First-principles data

MgBaO2 (space group P3121, no. 152) by rigid-ion Morse (force field) → volume 17.4 Å³/atom
Al2SeSH2 (space group P1, no. 1) by rVV10 (remark: doubtful: the cell may not be fully relaxed) → highest zone-centre vibration of the computed cell 4268 cm⁻¹
Al5AsSb4 (space group R3m, no. 160), +2% uniaxial strain along [1-100] by r2SCAN meta-GGA → volume 28.4 Å³/atom
Ir3Ru3MoTi (space group P4mm, no. 99), on the lattice of TiMoRu3Ni3 by mBEEF → density of states within about 0.2 eV of the Fermi level 0.663 states/eV per atom
Pb5SSe2Te2 (space group R3m, no. 160) by DFT (PBEsol) → volume 29.7 Å³/atom
Hf2Lu2O5Se2 (space group I4/mmm, no. 139) by DFT-LDA → formation energy -3.29 eV/atom
HgMgLiSb (space group F-43m, no. 216) by PET-OMat-S (machine-learned potential) → volume 22.2 Å³/atom
VNi3 (space group I4/mmm), on the lattice of TaNi3 by PBEsol+DMFT → largest lasting moment of a d shell in the paramagnet 0.388 μB, largest instantaneous moment of a d shell 1.991 μB, mass enhancement of the quasiparticles 1.527
Sc3N2 (space group R-3m, no. 166) by HSE06 hybrid DFT → theoretical band gap 0.00 eV
VTi2WC4 (space group Pmm2, no. 25) by DFT (PBEsol) → theoretical band gap 0.00 eV
BiSr2SbO6 (space group R-3, no. 148) by CHGNet 0.3.0 (machine-learned potential) → volume 15.2 Å³/atom
Zr3TeSe5 (space group P31m, no. 157) by rVV10 → elastic constant C44 11.01 GPa, Poisson's ratio (Hill average) 0.235
TaV2N (space group C2/m) by PET-OMat-S (machine-learned potential) → volume 12.5 Å³/atom
chalcopyrite silver gallium ditelluride by DFT (PBEsol) → lowest optical phonon at the zone centre (negative if imaginary) 31.96 cm⁻¹
AlReNb6 (space group Pm-3, no. 200) by DFT (PBEsol) → bulk modulus 202 GPa
MoWTaNb (space group Cmm2, no. 35) by r2SCAN+SOC → volume 16.7 Å³/atom
CoTa5 (space group P2/m, no. 10) by rev-vdW-DF2 → magnetic moment 0.10 μB/atom
La2AsTe (space group R-3m, no. 166), +1% biaxial strain in the (11-20) plane by r2SCAN meta-GGA → lowest optical phonon at the zone centre (negative if imaginary) 93.07 cm⁻¹
LuAcSe3 (space group Cmcm, no. 63) by DFT (PBEsol) → volume 26.9 Å³/atom
Mg4RbP2As (space group P4/mmm, no. 123), +3.6% uniaxial strain along [100] by HSE06 hybrid DFT (remark: without LO-TO splitting) → highest zone-center phonon 360 cm-1
Ga3InSb3As (space group Pmm2, no. 25), +0.75% uniaxial strain along [100] by MACE-MPA-0 (machine-learned potential) → lowest optical phonon at the zone centre (negative if imaginary) 44.05 cm⁻¹
Sc2Te3 (space group R-3c) by DFT (PBEsol) → formation energy -1.19 eV/atom
Hf4N (space group Cmmm, no. 65), on the lattice of Ti4N by WC → density of states within about 0.2 eV of the Fermi level 0.540 states/eV per atom
AgZn3Ca6Ba2 (space group I4mm, no. 107) by HISS → volume 34.8 Å³/atom
NiTa2 (space group I4/mmm, no. 139) by N12 → lowest optical phonon at the zone centre (negative if imaginary) 106.0 cm⁻¹
Cu2Sn2AsBiSb2 (space group C2) by DFT-LDA (remark: doubtful: it relaxed to a cell whose proportions differ from the given one's by over 8%; without LO-TO splitting) → highest zone-center phonon 266 cm-1
TiHfSe2Te2 (space group Pm, no. 6) by rVV10 → theoretical band gap 0.00 eV
AlIn2N2As (space group P3m1, no. 156) by r2SCAN meta-GGA → lowest optical phonon at the zone centre (negative if imaginary) 26.06 cm⁻¹
CdAgKSeS (space group P-1, no. 2) by r2SCAN meta-GGA → volume 27.7 Å³/atom
CdHgSTe (space group Cm) by BEEF-vdW → volume 32.2 Å³/atom
Sr3BaS4 (space group Cmmm, no. 65) by PET-OMAD-S+D3(BJ) (machine-learned potential) → volume 26.9 Å³/atom
Rb2PdH6 (space group Fm-3m), -0.8% uniaxial strain along [110] by r2SCAN meta-GGA → static dielectric constant 5.3